Simulation summary

[Hf(C2H5NO2)(OH)2(H2O)3]²⁺(aq) ⇌ [Hf(C2H4NO2)(OH)2(H2O)3]⁺(aq) + H⁺(aq) (ligand, in any protonation state: glycinate) was studied in r2SCAN-D4/SMD//B3LYP-D4 with no outer waters and a literature proton hydration energy (remark: the same calculation in ωB97M-V/SMD missed its lab check; the method's mean absolute error on like measurements is 4.0 log units), where its negative base-10 logarithm of the acid dissociation constant at 25 °C equals 1.3.